First-principles data

r²SCAN+rVV10//rev-vdW-DF2 predicts that Al(C₂H₅)₃* dissociation to Al(C₂H₅)₂* + C₂H₅* on the Al termination of θ-CuAl₂(001) at a precoverage of 8.2 Cl atoms nm⁻² (1.46 nm² of surface per periodic cell) (remark: the same calculation in rev-vdW-DF2 missed its lab check on clean surfaces' barriers; the surface itself rearranges; it binds differently on the clean surface) has a coverage-induced shift of the transition-state energy from its clean-surface value, both relative to the gas phase of 1.32 eV.
HSE06 gives vacancy-compensated In-doped Pca2₁ ZrO₂, In on 12.5% of cation sites and vacancies on 3.12% of O sites (unstressed, disorder represented by a single Zr₂₈In₄O₆₂ quasirandom cell) (remark: not checked against measurements) a mean optical dielectric constant of 4.57.
HSE06 on r²SCAN geometries predicts that an O atom (bonded to 2 In and 1 Zn; 2.58 Å from the defect) at an O vacancy holding one H (charge -1; as H on metal; the missing O was bonded to 1 In, 1 Ga and 1 Zn; nearest metals Ga at 1.7 Å, Zn at 1.9 Å, Zn at 2.9 Å, In at 3.2 Å and In at 3.6 Å) in amorphous InGaZnO4 of low density (5.24 g/cm³) (remark: such values missed their lab check; a learned potential made the glass; it may ionize in a larger cell; metals trap two of the electrons, and in HSE06 such forms are almost never as stable as charge +1; the sign means little, as η is near 1) has a NQCC C_Q for ¹⁷O of -5.02 MHz.
ωB97X-D3(BJ) gives gaseous HfF4(AsH3)⁻ (doublet, anion of: (arsine)tetrafluorohafnium) a Hirshfeld charge on Hf of 0.58 e, a least positive Hirshfeld charge at a single F center of -0.34 e, a most positive fluorine Hirshfeld atomic charge of -0.33 e, a Hirshfeld charge on the arsine ligand of -0.23 e, a Hf Hirshfeld spin population of 0.38 and a lowest Hirshfeld atomic spin density among the F atoms of 0.01.
TASK predicts that Rh₂Si (Pnma, #62) (remark: not checked against measurements) has a specific Sharvin conductance, (001) plane of 0.610 ×10¹⁵ S/m², a specific Sharvin conductance, (100) plane of 0.500 ×10¹⁵ S/m², a specific Sharvin conductance, (010) plane of 0.484 ×10¹⁵ S/m², a specific Sharvin conductance, (110) plane of 0.489 ×10¹⁵ S/m², a specific Sharvin conductance, (101) plane of 0.558 ×10¹⁵ S/m² and a specific Sharvin conductance, (011) plane of 0.533 ×10¹⁵ S/m².
r²SCAN+rVV10 gives the reaction MoCl5 → MoCl4* + Cl* at a full inhibitor layer of aniline (bound by aniline + OH* → C6H6N* + H2O; 2.3 per nm²), less one molecule per cell, on hydroxylated monoclinic ZrO2(-111), with 4.5 bridging OH per nm² (1.33 nm² cell) a QTAIM charge of the reacting Zr atom at the transition state of 2.67 e, a QTAIM charge of the reacting O atom at the transition state of -1.21 e, a QTAIM charge of the reacting Mo atom at the transition state of 2.00 e and a QTAIM charge of the reacting Cl atom at the transition state of -0.72 e.
ωB97M-V//PBE0-D3(BJ) predicts that the gas-phase reaction Cu(hfac)(cod) → Cu(hfac) + cod (cod: 1,5-cyclooctadiene, hfac: hexafluoroacetylacetonate) (remark: not checked against measurements) has a reaction enthalpy Δ_rH at T = 298 K of 173.6 kJ/mol.
LDA predicts that a SrTiO₃–SrSnO₃ perovskite superlattice with (111) orientation (3/1 cation-layer stacking, stress-free, C2/m symmetry, a_pc ≤ b_pc ≤ c_pc) (remark: the same calculation in PBEsol on the r2SCAN+rVV10 structure missed its lab check; its symmetry isn't settled) has an electronic dielectric constant along a of 5.58, an optical dielectric constant along the b axis of 5.57 and a high-frequency dielectric constant along c of 5.57.
HISS predicts that the N_O defect in a-In-Ga-Zn-O with a cation ratio of In:Ga:Zn = 1:3:2 (threefold O site in the pristine host, with Ga at 1.87 Å and In at 2.07 and 2.07 Å) (remark: a learned potential made the glass; not checked against measurements, and a related check on crystals missed; a single hole may be bound too weakly; one site in one model) has an effective U parameter (correlation energy) of 1.98 eV.
HSE06 gives a vacancy of O next to a vacancy of Zn in wurtzite ZnO (P63mc) (charge +1, spin 1/2, about C1 symmetry, nucleus: O with 3 Zn at 1.88 to 1.90 Å, 3.48 Å from the atom with the most spin) a ¹⁷O isotropic hyperfine coupling constant of -3.14 MHz, a uniaxial hyperfine constant b of the oxygen-17 nucleus (A∥ = a + 2b) of -3.28 MHz, an electric quadrupole interaction constant eQV_zz/h of O-17 of 3.48 MHz, an asymmetry parameter of the electric-field-gradient (EFG) tensor of 0.11, a spin density integrated over the atom's Voronoi cell of 0.018 electrons and a spin-up minus spin-down s occupation in the atom's PAW sphere of 0.001 electrons.
HSE06 gives Mn on Si's site in diamond cubic Si (Fd-3m) (charge -2, spin 5/2, about Td symmetry, nucleus: Si with 4 Si at 2.35 to 2.36 Å, 7.71 Å from the atom with the most spin, mean of 12 alike) a spin density integrated over the atom's Voronoi cell of 0.003 electrons and a l = 1 component of the spin population in the atom's PAW sphere of 0.001 electrons.
ωB97X-D3(BJ) predicts that gaseous TiCp(NH2)⁺ (doublet, cation of: amido(cyclopentadienyl)titanium) has a vibrational zero-point energy of 2.976 eV.